Computed values

Task: estimate the r2SCAN result for Sc5O2 [R-3m] (remark: the magnetic order is undecided).
Answer: magnetic moment per atom 0.25 μB per atom

Q: What does r2SCAN+U give for calcite-type iron borate?
A: The magnetic moment per atom is 0.00 μB per atom.

Task: estimate the PBEsol result for C16 copper dialuminide.
Answer: magnetic moment per atom 0.00 μB per atom

Q: What does r2SCAN give for LuScRh2 [Fm-3m]?
A: The magnetic moment per atom is 0.00 μB per atom.

Task: estimate the r2SCAN result for In2TeSe2 [Cc].
Answer: magnetic moment per atom 0.00 μB per atom

Q: What does r2SCAN give for PmTiSbO₆ [P312, No. 149] (remark: 4f moments left out)?
A: The magnetic moment per atom is 0.00 μB per atom.

Q: What does r2SCAN+rVV10 give for Sc₆Mg₅Hg [Cmmm, No. 65] (remark: the magnetic order is undecided)?
A: The magnetic moment per atom is 0.09 μB per atom.

Q: What does r2SCAN give for LuMnSn₂ [P2₁/m, No. 11]?
A: The magnetic moment per atom is 0.00 μB per atom.